DFT results

monoclinic Pt3Bi4 (C2/m, #12) | DFT (r2SCAN) | CIELAB lightness L*: 85 | redness (a*): 0.00 | CIELAB b*: 7 | CIELAB chroma C*: 7
LaSc2Pd4Al (R-3m) | DFT (r2SCAN) | CIELAB lightness L*: 76 | redness (a*): 4 | CIELAB b*: 10 | CIELAB chroma C*: 11
AuTi4N3 (P63/mmc) | DFT (r2SCAN) | CIELAB lightness L*: 83 | redness (a*): 0.00 | CIELAB b*: 9 | CIELAB chroma C*: 9
orthorhombic HfZr2Rh5 (Pbam, #55) | DFT (r2SCAN) | CIELAB lightness L*: 78 | redness (a*): 2 | CIELAB b*: 2 | CIELAB chroma C*: 3
tetragonal CeIr2Ge2 (P4/nmm, #129) | DFT (r2SCAN) | CIELAB lightness L*: 77 | redness (a*): -4 | CIELAB b*: 5 | CIELAB chroma C*: 6
tetragonal ZrIr2Zn (P4/mmm, #123) | DFT (r2SCAN) | CIELAB lightness L*: 79 | redness (a*): 1 | CIELAB b*: 1 | CIELAB chroma C*: 1
rhombohedral SrRuIr2Ga4 (R-3m, #166) | DFT (r2SCAN) | CIELAB lightness L*: 75 | redness (a*): 0.00 | CIELAB b*: 1 | CIELAB chroma C*: 1
tetragonal Ti5MnCo4 (P4/mmm, #123) | DFT (r2SCAN) | CIELAB lightness L*: 77 | redness (a*): 1 | CIELAB b*: -4 | CIELAB chroma C*: 4